r2SCAN run on Y2CoCH2 (Immm, orthorhombic) finished: theoretical density = 5.18 g/cm^3, energy relative to the most stable decomposition products = -36 meV/atom, cohesive energy = 4.83 eV per atom, total DOS at the Fermi energy = 0.16 per eV per atom
r2SCAN run on alpha′H-Ca2SiO4 finished: theoretical density = 3.21 g/cm^3, energy relative to the most stable decomposition products = 35 meV/atom, cohesive energy = 6.18 eV per atom [experiment: density 2.97 g/cm³ (γ (olivine structure), 293 K)]
PBE run on cubic GeTe finished: theoretical density = 6.12 g/cm^3, energy relative to the most stable decomposition products = 18 meV/atom, cohesive energy = 3.15 eV per atom [experiment: density 6.14 g/cm³ (halite); GeTe (R3m): cohesive energy 589 kJ/mol (heats of formation)]
r2SCAN run on mu-phase W6Co7 finished: theoretical density = 15.12 g/cm^3, energy relative to the most stable decomposition products = 95 meV/atom, cohesive energy = 6.13 eV per atom, total DOS at the Fermi energy = 0.76 per eV per atom
r2SCAN+rVV10 run on Tl2Hg3S4 (C2/c) finished: theoretical density = 8.07 g/cm^3, energy relative to the most stable decomposition products = 24 meV/atom, cohesive energy = 2.42 eV per atom
r2SCAN run on W2CoNiSi2 (C2/m, monoclinic) finished: theoretical density = 12.42 g/cm^3, energy relative to the most stable decomposition products = 33 meV/atom, cohesive energy = 6.14 eV per atom, total DOS at the Fermi energy = 0.49 per eV per atom
PBE run on ZrNi2 (Fd-3m) finished: theoretical density = 8.19 g/cm^3, energy relative to the most stable decomposition products = 53 meV/atom, cohesive energy = 5.66 eV per atom, total DOS at the Fermi energy = 1.10 per eV per atom
r2SCAN run on Nd2Zr2O7 (Fd-3m) finished: theoretical density = 6.30 g/cm^3, energy relative to the most stable decomposition products = -27 meV/atom [experiment: density 6.34 g/cm³]
r2SCAN run on GdCu2I5 (C2) finished: theoretical density = 5.36 g/cm^3, energy relative to the most stable decomposition products = 36 meV/atom, cohesive energy = 3.14 eV per atom
PBE run on Pb2(BF4)F3 (Fdd2, orthorhombic) finished: theoretical density = 4.90 g/cm^3, energy relative to the most stable decomposition products = 17 meV/atom, cohesive energy = 4.58 eV per atom
r2SCAN+D4 run on AgI (P42/ncm, tetragonal) finished: theoretical density = 5.68 g/cm^3, energy relative to the most stable decomposition products = 91 meV/atom [experiment: AgI (phase not stated): density 5.69 g/cm³ (298 K)]
r2SCAN run on alpha-MgAgSb finished: theoretical density = 6.27 g/cm^3, energy relative to the most stable decomposition products = 23 meV/atom, cohesive energy = 2.64 eV per atom
r2SCAN+U run on Sr3Bi2Co2O9 (C2, monoclinic) finished: theoretical density = 6.55 g/cm^3
r2SCAN+rVV10 run on AuSbTe (P63mc), no spin finished: theoretical density = 9.68 g/cm^3, cohesive energy = 3.07 eV per atom, total DOS at the Fermi energy = 0.43 per eV per atom
r2SCAN run on Mn2Ni2GeTe (P-4m2, tetragonal) finished: theoretical density = 7.40 g/cm^3, energy relative to the most stable decomposition products = 112 meV/atom, cohesive energy = 3.94 eV per atom, total DOS at the Fermi energy = 0.29 per eV per atom
r2SCAN run on Nb5Bi4 (I4/m, tetragonal) finished: theoretical density = 10.46 g/cm^3, cohesive energy = 4.63 eV per atom, total DOS at the Fermi energy = 0.49 per eV per atom
r2SCAN+U+rVV10 run on Mn2MoO5 (I41/amd, tetragonal) finished: theoretical density = 4.23 g/cm^3
rev-vdW-DF2 run on Dy2O2IBr (P4mm, tetragonal) finished: theoretical density = 7.14 g/cm^3, energy relative to the most stable decomposition products = 4 meV/atom
PBE run on Bi2Te (P-3m1, trigonal) finished: theoretical density = 8.33 g/cm^3, energy relative to the most stable decomposition products = 6 meV/atom, cohesive energy = 2.62 eV per atom, total DOS at the Fermi energy = 0.056 per eV per atom
PBE run on NdMg (Pm-3m, cubic) finished: theoretical density = 4.76 g/cm^3, energy relative to the most stable decomposition products = -27 meV/atom, total DOS at the Fermi energy = 1.10 per eV per atom
r2SCAN run on KNaF2 (Pnma) finished: theoretical density = 2.64 g/cm^3, energy relative to the most stable decomposition products = 54 meV/atom, cohesive energy = 3.81 eV per atom
r2SCAN run on Fe3Ir (Pm-3m) finished: theoretical density = 11.42 g/cm^3, energy relative to the most stable decomposition products = 150 meV/atom, cohesive energy = 5.29 eV per atom, total DOS at the Fermi energy = 0.97 per eV per atom
r2SCAN run on Rb2Pt6Hg (P-3m1, trigonal) finished: theoretical density = 13.72 g/cm^3, cohesive energy = 3.85 eV per atom, total DOS at the Fermi energy = 0.87 per eV per atom
r2SCAN run on BaAgRuO5 (Imma, orthorhombic) finished: theoretical density = 6.23 g/cm^3, energy relative to the most stable decomposition products = 19 meV/atom, cohesive energy = 4.56 eV per atom, total DOS at the Fermi energy = 0.19 per eV per atom